Compound & Case & Theory & Remark & Result \\
\hline
amorphous MoO3 with 4.1 OH per nm² (a model of molybdenum's native oxide) & reaction SiMe3(NMe2) → SiMe3* + NMe2* (SiMe3(NMe2) = (dimethylamino)trimethylsilane), 1.46 nm² cell & rev-vdW-DF2//r2SCAN+rVV10 & r2SCAN+rVV10 missed its lab check on barriers; a lower, reacted state exists; an electron probably moves on adsorption; one patch of a glass that a learned potential made; the adsorbed molecule is an ion & transition-state energy relative to the adsorbed state 1.10 eV \\
Si(100)-(2×1):OH,H (1 OH + 1 H per dimer, all OH on one side of the row) & reaction O-H* + SiH2Cl2 → O-SiH2Cl* + HCl (first ligand exchange), in-plane supercell area of 1.18 nm² & RPBE//r2SCAN+rVV10 & r2SCAN+rVV10 missed its lab check on barriers & barrier height ΔE‡ referenced to the adsorbed reactant state 0.71 eV; barrier height measured from the separated reactants 0.91 eV; E(TS) − E(adsorbed products) 0.59 eV; overall E_a (max. rise from any state to a later state, incl. desorption) 0.91 eV \\
bare Cu(111) surface & reaction C4H10O3P* + H2O → BuPO3H2 + OH* at a full inhibitor layer of butylphosphonic acid (bound by BuPO3H2 → PC4H10O3* + ½ H2; 5.4 per nm²), A = 1.48 nm² per cell & RPBE//r2SCAN+rVV10 & r2SCAN+rVV10 missed its lab check on layers' densities and losses; includes a rearrangement of the surface; other bonds change too & transition-state energy relative to the adsorbed state 0.56 eV \\
HfF4(100) plus one HfF4 unit & ligand transfer F* + HCl → Cl* + HF, which hands Cl to the added Hf atom (originally bonded to 6 F), surface area of 1.52 nm² per cell & HSE06-D3(BJ)//r2SCAN+rVV10 & r2SCAN+rVV10 missed its lab check on barriers & intrinsic barrier from the adsorbed state 0.46 eV; E_TS − E_separated reactants -0.11 eV; reverse reaction barrier with the products still adsorbed 0.17 eV; overall activation barrier including product desorption (maximum energy increase from any state to a subsequent one) 0.75 eV \\